Within PET-MAD-S 1.6+D3(BJ) (machine-learned potential), ordered Zr$_{0.5}$Ti$_{0.5}$O$_2$ (space group Cmmm) (+0.75% uniaxial strain along [001]) is found to have a strain energy of 0.668 meV/atom and a uniaxial stress σ (positive in tension) of 2.571 GPa. Within DFT-PBEsol, Mg$_4$CdZnO$_6$ (space group P2/m) (at 8 GPa) is found to have a min. optical phonon freq. at Γ (imag. as negative) of 125.0 cm^-1, a ⟨ε$_∞$⟩ of 3.841 and an orientationally averaged refractive index in the long-wavelength limit of 1.960. Within DFT-PBE, Co3NiSi8 (space group Cmmm) (+1.5% uniaxial strain along [100]) is found to have a mean atomic volume of 13.0 Å^3/atom. Within DFT-PBE, Cs2Sc2SO3 (space group R-3m) is found to have a conduction-band effective mass of 0.41 m₀. An isolated sheet of BP was studied in DFT-PBE, where its E$_{vac}$ − E$_{VBM}$ equals 5.32 eV. Mg$_3$CdZn$_4$O$_8$ (space group Pm) was studied in DFT-PBE, where its enthalpy of formation equals -1.81 eV atom⁻¹. alumotantite (AlTaO$_4$) (+1.6% biaxial strain in the (010) plane) was studied in DFT-PBEsol, where its maximum first-shell Al–neighbour separation r$_{max}$ equals 1.918 Å and its strain along the (010) plane normal equals -1.232 %. Within PET-MAD-S 1.6 (machine-learned potential), ZrSiCSn (space group P3m1) (remark: without LO-TO splitting) is found to have a highest optical phonon frequency at Γ of 835 cm^-1. Within MACE-MPA-0 (machine-learned potential), Li$_2$HCl (space group R$\bar{3}$m) (+3% uniaxial strain along [1-100], other dimensions held) is found to have a strain energy of 2.532 meV/atom and a uniaxial stress σ (positive in tension) of 1.944 GPa. Ba$_4$SrSn$_5$O$_{15}$ (space group P4/mmm) was studied in HSE06@PBE, where its theoretical lowest direct bandgap equals 3.122 eV. PbSi$_2$C$_3$ (space group P6$_3$mc) was studied in DFT (LDA) (remark: doubtful: it includes the strain energy of another functional's geometry), where its enthalpy of formation equals 0.53 eV atom⁻¹. Within PBE+D3(BJ), 1T-HfS2 (space group P-3m1) is found to have a G$_{Hill}$ of 28.68 GPa, a VRH-averaged elastic modulus E of 69.46 GPa, a C$_{11}$ of 146.5 GPa, a C$_{12}$ of 27.14 GPa and a C$_{13}$ of 8.30 GPa.